Calculated properties

| Crystal | System | Theory | Remark | Harmonic wavenumber [cm-1] |
|---|---|---|---|---|
| OH-terminated α-cristobalite SiO2(101) with 4.9 single Si-OH groups per nm² | gain peak (mostly the symmetric C-H stretch of CH3 bonded to N; the higher in wavenumber of 2 such) in the infrared difference spectrum (after less before, reacting groups only, field normal to the surface, 20 cm-1 line width) of the step O-H* + SiMe2(NMe2)2 → O-SiMe(NMe2)2* + CH4, 1.6 nm² surface cell | r2SCAN+rVV10 | such values missed their lab check in r2SCAN+rVV10; the product may have lower forms | 2974 |
| (110)-oriented silicon with hydrogen surface termination outside the reaction site | band of the scissor of NH2 bonded to Si (one mode per cell) at the reacting site after the step NH3(g) → NH2* + H* (at two bonded surface atoms (bare Si and bare Si)), 1.3 nm² surface cell | rev-vdW-DF2 | the product may have lower forms | 1522 |